DFT results

According to DFT-PBEsol, Hf₃ZrO₈ in P4̄2m (+2% biaxial strain in the (001) plane) has a ⟨ε_∞⟩ of 5.280, a mean long-wavelength refractive index of 2.298 and a birefringence (n_e − n_o) of -0.154.
According to vdW-DF-cx, GeSn₃O₄ in P4mm has an effective mass of electrons of 0.25 m0.
According to PET-OMat-S (machine-learned potential), CoCu2Al6 in P-3m1 has a wavenumber of the lowest-lying optical phonon at the Brillouin zone centre (negative if imaginary) of 86.26 cm-1.
At the DFT-PBEsol level, CuRhAl₂ in P4/mmm shows a basal-plane ρλ of 8.150 10⁻¹⁶ Ω m² and an out-of-plane (c-axis) ρλ product of 13.43 10⁻¹⁶ Ω m².
According to DFT-PBEsol, MgZnO₂ in R3̄m (-1.2% biaxial strain in the (0001) plane) has an a of 2.971 Å, a lattice parameter c of 14.73 Å, a density ρ of 5.384 g/cc, an average nearest-neighbor distance ⟨d_NN⟩ of 2.099 Å, a minimum first-shell distance around Zn of 2.131 Å and a largest Zn–ligand distance in the first coordination shell of 2.131 Å.
At the DFT-PBE level, γ′-Fe₃NiN (at 6 GPa) shows a spin polarization around the Fermi energy of -41.10 % and a largest atomic spin magnetic moment of 1.863 Bohr magnetons.
At the SevenNet-l3i5 (machine-learned potential) level, alpha-Sn in Fd-3m shows an empirical-model Hv of 0.901 GPa, a polycrystalline longitudinal elastic wave velocity v_l of 2.547 km/s, a v_t (polycrystal) of 1.056 km/s and a Debye temperature from elastic constants of 106.9 K. When Sn (Fd-3m) is measured, the Debye temperature is 210 K (gray, calorimetric, low-temperature limit). When Sn (I41/amd) is measured, the Vickers hardness is 5 kgf/mm² (typical value), the longitudinal speed of sound is 3380 m/s (293 K) and the transverse speed of sound is 1670 m/s (298 K, rolled).
At the DFT-PBEsol level, kesterite copper zinc tin selenide in I4̄ (+1.2% biaxial strain in the (001) plane) shows a strain perpendicular to the (001) plane of -1.547 %.